First-principles data

## Co2Pt3Ni2 (space group I4mm, #107)
HISS results
mean density of states in a window of roughly ±0.2 eV centred on E_F: 0.377 states/eV per atom
spin polarization near the Fermi level: -36.84 %
largest local magnetic moment (spin contribution): 2.421 μ_B

## La2O3 (space group Pnma, #62), +1% biaxial strain in (100), no Poisson relaxation
PBE0 results
theoretical VBM–CBM gap: 4.65 eV
experimental value: unstrained La2O3 (P-3m1): band gap 6.0 eV (indirect, approximate)

## ordered CuCNSe0.5S0.5 (space group P3m1, #156)
HSE06 results
theoretical E_g (direct): 3.073 eV
50th-percentile optical transition energy: 6.670 eV

## TiSnPtS6 (space group R3, #146), biaxially strained by -1% in the (0001) plane
HSE06+D3 results
theoretical E_g (direct): 1.930 eV
reciprocal of the direction-averaged inverse hole effective mass: 0.566 m₀
strain energy E_s: 2.234 meV/atom
avg. in-plane stress (+ = tension): -1.544 GPa

## Pt5NiSb (space group P4/mmm)
SOGGA11 results
E_form: -0.18 eV/atom

## Zn2PAs3 (space group Cmc21)
HSE06 results
remark: doubtful: it includes the strain energy of another functional's geometry
E_form: -0.15 eV/atom

## InGaAl2P2SbAs (space group Cm), -1% biaxial strain in the (010) plane
r2SCAN+rVV10 results
theoretical VBM–CBM gap: 0.40 eV

## YSb2 (space group P4/nmm, #129)
PBEsol results
elastic constant C33: 112.7 GPa
elastic constant C44: 3.27 GPa
Poisson's ratio (Hill): 0.382

## NbRu4Al3 (space group Cmmm, #65), biaxially strained by +1.6% in the (100) plane
TPSS results
mean density of states in a window of roughly ±0.2 eV centred on E_F: 0.477 states/eV per atom

## BiFeO3 (space group P4mm, #99), +3% [100] uniaxial strain, lateral dimensions fixed
r2SCAN+rVV10 results
net spin moment: 0.00 μ_B/atom
experimental value: BiFeO3 (perovskite): saturation moment per atom 0.01 μB (in a saturating field, 5 K, weak ferromagnetism of canted antiferromagnet, epitaxial film, SQUID magnetometry)

## Cu2ZnSnSe3Te (space group Cm, #8)
SevenNet-l3i5 (machine-learned potential) results
K_0: 56 GPa

## ordered GeSe0.5Te0.5 (space group Pm, #6)
r2SCAN+rVV10 results
mean atomic volume: 26.9 Å3/atom